RPBE run on MoTa2 (space group I4/mmm, No. 139) (remark: +1.00 eV on another face) finished: hydrogen adsorption energy minus nitrogen adsorption energy calculated with the RPBE functional = 1.575 eV